DFT results

r²SCAN gives Ru3Ge4As3(110) surface (No. 229) (remark: on (110), next to Ru) an energy of H2's fragments side by side in r2SCAN of -0.25 eV. r²SCAN gives a (110) slab of nickel monophosphide (NiP) (No. 63) (remark: on (110), next to P) an energy of H2's fragments side by side in r2SCAN of -0.66 eV.